With HSE03, we obtain for tetragonal La2TbAg (No. 139) a net magnetization of 1.7 μB/atom.

With r2SCAN meta-GGA, we obtain for tetragonal Tl4Se5Te (No. 87) (at 1.5 gigapascals) a mean atomic volume of 27 A^3/atom.

With GGA-PBEsol, we obtain for orthorhombic V5P6 (No. 65) a net magnetization of 0.1 μB/atom.

Calculations on P2Se3 (P-3m1) with HSE06+D3(BJ) yield a calculated energy gap of 0.4 eV.

Calculations on trigonal V6CO2 (No. 162) with GGA-PBEsol yield a mean atomic volume of 10 A^3/atom.

With HSEsol, we obtain for magnesia a calculated lowest direct bandgap of 6.378 eV. Measurements on it find a band gap of 7.83 eV.

With EAM (force field), we obtain for tetragonal Ta3PdPt2 (No. 123) (remark: doubtful: it relaxed to a cell whose proportions differ from the given one's by over 8%) a C11 of 341.4 GPa, a C12 of 76.97 GPa, a C13 of 141.9 GPa, a C33 of 244.9 GPa and a C44 of 42.62 GPa.

With HSE06+BSE, we obtain for cubic carbon diselenide (No. 205) an exciton binding energy (lowest direct state) of 1.768 eV.

With GGA-PBEsol, we obtain for trigonal Ce2O2S (No. 164) a largest atomic spin magnetic moment of 0.777 μ_B.

Calculations on cubic Pb7SnSe8 (No. 225) (lattice fixed to that of Pb7SnS8) with r2SCAN meta-GGA yield a mean distance to the closest neighbouring atom of 2.964 Å and a ⟨d_NN⟩ (Se site, 6-fold coordination) of 2.978 Å.

With HSE06 hybrid DFT, we obtain for trigonal Ca3In3Si2TaO14 (No. 150) a calculated energy gap of 4.6 eV.

With GGA-PBEsol, we obtain for tetragonal Rb5RhSeO2 (No. 123) a net magnetization of 0.2 μB/atom.

Calculations on hexagonal Na2Cd2GeSn (No. 187) (lattice fixed to that of Na2Zn2GeSn) with HSE06 hybrid DFT yield a calculated energy gap of 0.0 eV.

With GGA-PBEsol, we obtain for tetragonal GeMg4O5 (No. 139) (at 5 gigapascals) (remark: doubtful) a 589 nm reflectivity of 15.15 % and an imaginary refractive index (589 nm) of 0.483.

With HSE06 hybrid DFT, we obtain for orthorhombic CaZn2O3 (No. 71) (at 10 gigapascals) a calculated lowest direct bandgap of 3.908 eV.

Calculations on orthorhombic ZrMo3S8 (No. 44) ((010) plane strained biaxially by +1%) with DFT-LDA (remark: doubtful: the average over energy may be far from the value at the Fermi level itself, and can even change the other way) yield an average DOS within approximately ±0.4 eV of the Fermi level of 0.318 states/eV per atom.

Calculations on tetragonal Pu3Pb (No. 99) with HSE06 hybrid DFT yield an average DOS within approximately ±0.4 eV of the Fermi level of 0.716 states/eV per atom and a largest atomic spin magnetic moment of 5.298 μ_B.

With r2SCAN meta-GGA, we obtain for trigonal Pb2H3Br (No. 164) an optical transition energy (median) of 4.265 eV.

With GFN1-xTB (tight binding), we obtain for trigonal NbW3S3Se5 (No. 156) ((0001) plane strained biaxially by +2%) (remark: doubtful: it relaxed to a cell whose proportions differ from the given one's by over 8%) a mean atomic volume of 18 A^3/atom.

With PET-OMat-S (machine-learned potential), we obtain for rhombohedral Ba2IrNiZn6 (No. 166) (-1% uniaxial deformation along [1-100]) an axial stress under uniaxial loading (tensile positive) of -0.162 GPa.

Calculations on ScAgNiGa (P63mc) with GGA-PBEsol yield a formation energy of -0.4 eV atom⁻¹.

Calculations on rhombohedral Ir3Te2 (No. 155) with SCAN yield a formation energy of 0.2 eV atom⁻¹.

Calculations on a 2D sheet of titanium(III) chloride (uniaxial ε = +1% along the shortest lattice translation) with PET-OMat-S (machine-learned potential) yield a strain-induced change in total energy of 0.019 meV/atom and an in-plane uniaxial stress (+ tensile, − compressive) of 0.114 N/m.

With HSE06 hybrid DFT, we obtain for cubic lithium selenide (No. 224) a calculated energy gap of 3.5 eV.